Computed values

| compound | symmetry | method | density of states within about 0.2 eV of the Fermi energy [states/eV per atom] | mean Fermi velocity ⟨v_F⟩ [10⁵ m/s] | Voigt–Reuss–Hill shear modulus [GPa] | Hill-averaged Young's modulus [GPa] | elastic constant C11 [GPa] | elastic constant C12 [GPa] |
|---|---|---|---|---|---|---|---|---|
| Sc2SbSe | P4/mmm | DFT-r2SCAN | 0.465 | 5.468 | 47.08 | 117.2 | 133.5 | 69.89 |